Calculated properties

Task: estimate the rev-vdW-DF2 result for WO2Cl/t-WSi2(112) (Si-terminated).
Answer: nearest surface Si distance from adsorbate W 2.57 angstrom, shortest bond from adsorbate W to surface W 3.30 angstrom, nearest surface Si distance from adsorbate O 1.69 angstrom, W–Cl bond length in the adsorbate 2.36 angstrom and W–O bond length in the adsorbate 1.93 angstrom